Calculated properties

Q: What does DFT-r2SCAN give for interstitial C at the asymmetric 61.9° grain boundary (1 -5 5)/(-7 -1 1) (Σ17) in fluorite CoSi2 (site ranked 35 of 107 from the most stable by a learned potential, 0.99 solute atoms per nm²) (remark: not checked against measurements; it moved off that site as it relaxed; may depend on the cell's size)?
A: The energy change on segregation from the most stable site in bulk CoSi<sub>2</sub> (negative for binding) is 0.00 eV.